Computed values

Q: What does r2SCAN+rVV10 give for the reaction In(CH3)3(g) + NH2* → NH(In(CH3)2)* + CH4(g) (exchange with a surface group; the two bonds swap partners) at a surface Al atom on otherwise H-covered AlN(0001) (H on three top atoms in four, a neighbouring Al bears H, 1.00 nm² cell) (remark: other bonds change too; the surface rearranged as it relaxed)?
A: The ZPE correction to Ea (initial state of the path as reference) is -0.15 eV, the zero-point energy correction to the transition-state energy relative to the separated reactants is -0.08 eV and the change in zero-point energy from the separated reactants to the separated products is 0.01 eV.

Q: What does PW6B95-D3(BJ)//ωB97X-D3(BJ) give for the product complex of the gas-phase protolysis Hf(CH3O)4 + HI → Hf(CH3O)3I + CH3OH (singlet) (remark: not checked against measurements)?
A: The enthalpy relative to the separated reactants at 298 K is -82.6 kJ/mol.

Task: estimate the HSE06 on r2SCAN geometries result for a Zn atom (bonded to 4 O at 1.87 to 2.03 Å) in amorphous indium gallium zinc oxide with an atomic ratio of In:Ga:Zn = 3:2:1 (defect-free, quenched sample 5) (remark: such values missed their lab check; a learned potential made the glass).
Answer: ⁶⁷Zn quadrupole coupling C_Q (eQV_zz/h) 22.5 MHz

Task: estimate the PBEsol on HSE06 geometries result for a pair made of Zn replacing In and Ti replacing In in bixbyite indium oxide (charge +1, spin 1/2, on the In site with 6 O at a mean 2.19 Å and the In site with 6 O at a mean 2.19 Å, about C1 symmetry, nucleus: Ti with 6 O at 1.88 to 2.16 Å, part of the defect, 5.7 Å from the atom with the most spin) (remark: transition-metal guests' couplings missed their lab check; a lower, rearranged state exists).
Answer: A_iso(⁴⁷Ti) 0.22 MHz and ⁴⁷Ti anisotropic hyperfine coupling b (A∥ = a + 2b) -0.03 MHz

Task: estimate the LAK on r2SCAN geometries result for a Zn atom (bonded to 4 O; 3.58 Å from the defect) at an O vacancy (charge +2; the missing O was bonded to 2 In and 2 Zn; nearest metals Zn at 2.1 Å, In at 2.2 Å, In at 2.6 Å, Zn at 2.8 Å and Zn at 3.1 Å) in amorphous indium gallium zinc oxide with an atomic ratio of In:Ga:Zn = 5:1:6 (remark: such values missed their lab check; a learned potential made the glass).
Answer: ⁶⁷Zn quadrupole coupling C_Q (eQV_zz/h) 16.7 MHz

Task: estimate the HSE06 on r2SCAN geometries result for an O atom (bonded to 4 In at 2.06 to 2.23 Å) in amorphous In-Ga-Zn oxide (In:Ga:Zn = 2:1:1) (defect-free, quenched sample 8) (remark: such values missed their lab check; a learned potential made the glass).
Answer: oxygen-17 quadrupolar coupling C_Q 2.31 MHz

Q: What does r2SCAN+rVV10 give for the band of the O-H stretch of OH bonded to Hf and two Zr (one mode per cell) at the reacting site after the step O-H* + O-HfCl3* → (O)2HfCl2* + HCl (earlier: HfCl4 binds at O-H and loses Cl as HCl) on hydroxylated monoclinic ZrO2(-111) (bridging OH density 4.5 nm⁻²) (1.3 nm² cell) (remark: such values missed their lab check in r2SCAN+rVV10; the product may have lower forms)?
A: The wave number (harmonic) is 3724 cm^-1, the anharmonic wavenumber estimated from a Morse potential is 3537 cm^-1 and the ν̃_harm with H replaced by ²H is 2709 cm^-1.

Q: What does HSE06-D3(BJ)//r2SCAN+rVV10 give for the reaction O-H* + Ti(NEtMe)4 → O-Ti(NEtMe)3* + HNEtMe (first ligand exchange) on (101) face of α-cristobalite (SiO2) bearing 4.9 single silanols (≡Si–OH) per square nanometre (1.63 nm² cell) (remark: r2SCAN+rVV10 missed its lab check on barriers; a higher saddle may lie on the way; the saddle covers only a later part of the step)?
A: The ETS − EIS (activation barrier from the start of the path) is 0.22 eV, the ΔETS (vs. separated reactants) is -1.22 eV and the overall barrier Eb (biggest climb from any state to a downstream state, up to and including desorption) is 0.24 eV.

Task: estimate the r2SCAN result for an O atom (bonded to 1 In and 2 Ga; 3.84 Å from the defect) at interstitial H (charge -1; as H on metal; nearest metals In at 1.8 Å, Ga at 2.2 Å, Ga at 2.5 Å, Ga at 2.7 Å and In at 2.8 Å) in amorphous In-Ga-Zn oxide (In:Ga:Zn = 1:4:1) (remark: such values missed their lab check; a learned potential made the glass; usually not the lowest form at this charge; includes a lasting rearrangement of the glass).
Answer: oxygen-17 quadrupolar coupling C_Q 4.16 MHz and electric field gradient asymmetry parameter 0.18

Task: estimate the HSE06 on r2SCAN geometries result for an O atom (bonded to 1 In, 1 Ga and 2 Zn; 3.01 Å from the defect) at an O vacancy (charge 0; the missing O was bonded to 2 In and 1 Ga; nearest metals In at 1.3 Å, In at 1.8 Å, Ga at 2.9 Å, Zn at 3.3 Å and Zn at 3.5 Å) in amorphous In-Ga-Zn oxide (In:Ga:Zn = 1:3:2) (remark: such values missed their lab check; a learned potential made the glass).
Answer: oxygen-17 quadrupolar coupling C_Q -3.79 MHz

Q: What does RPBE//rev-vdW-DF2 give for the bond-breaking step CH3CH2I* → CH3CHI* + H* on chlorine-precovered rhodium (111), 6.0 Cl nm⁻² (1.01 nm² cell) (remark: any barrier to entering the layer is left out)?
A: The ETS relative to the gas-phase reactant is 1.50 eV.

Task: estimate the HSE06 ΔSCF on r2SCAN+rVV10 geometries result for an O atom (bonded to H and C; donating an H bond to O) of intact adsorbed HCOOH on fluorinated monoclinic HfO2(001) surface with 7.6 bridging F atoms per nm² (coverage 0.95 per nm²) (remark: not checked against measurements; one of several forms of this termination; the surface is metastable, as it has a lower form).
Answer: O 1s BE shift (ref. O bound to H and C in HCOOH gas) -1.40 eV